First-principles data

According to harmonic transition-state theory on RPBE//rev-vdW-DF2, *CCHCCHO → *CCHCCO + *H over Ru(10-11) has a base-10 logarithm of the forward reaction rate constant in s⁻¹ at 200 °C of 8.3, a base-10 logarithm of the forward reaction rate constant in s⁻¹ at 300 °C of 9.1, a base-10 logarithm of the forward reaction rate constant in s⁻¹ at 400 °C of 9.7 and a 300 °C reverse rate constant per site at unit coverages, log10(k/s⁻¹) of 6.3.

According to harmonic transition-state theory on r²SCAN+rVV10//rev-vdW-DF2, *CH3NHC → *CH3NC + *H over Ir(111) (remark: the same calculation in rev-vdW-DF2 missed its lab check on barriers) has a base-10 logarithm of the forward reaction rate constant in s⁻¹ at 200 °C of 0.1, a base-10 logarithm of the forward reaction rate constant in s⁻¹ at 300 °C of 2.1, a base-10 logarithm of the forward reaction rate constant in s⁻¹ at 400 °C of 3.6 and a 300 °C reverse rate constant per site at unit coverages, log10(k/s⁻¹) of 3.2.

According to harmonic transition-state theory on RPBE//rev-vdW-DF2, the surface reaction SiHOC(CH3)(CHC(CH3)(O))_ads → acac_ads + SiH_ads on Mo(110) (acac: acetylacetonate) has a base-10 logarithm of the forward reaction rate constant in s⁻¹ at 200 °C of 12.8, a base-10 logarithm of the forward reaction rate constant in s⁻¹ at 300 °C of 12.8, a base-10 logarithm of the forward reaction rate constant in s⁻¹ at 400 °C of 12.8 and a 300 °C reverse rate constant per site at unit coverages, log10(k/s⁻¹) of 4.4.

At the harmonic transition-state theory on rev-vdW-DF2 level, the reaction Al(N(CH3)2)2(iPr-amd)* → Al(N(CH3)2)(iPr-amd)* + N(CH3)2* on Al/Co-terminated CoAl(110) (iPr-amd: N,N'-diisopropylacetamidinate) (remark: this method missed its lab check on barriers) shows a base-10 logarithm of the forward reaction rate constant in s⁻¹ at 200 °C of 7.8, a base-10 logarithm of the forward reaction rate constant in s⁻¹ at 300 °C of 8.8, a base-10 logarithm of the forward reaction rate constant in s⁻¹ at 400 °C of 9.5, a 300 °C reverse rate constant per site at unit coverages, log10(k/s⁻¹) of 0.4 and a log10 γ at 300 °C, γ = reaction probability per gas-surface collision of 0.0.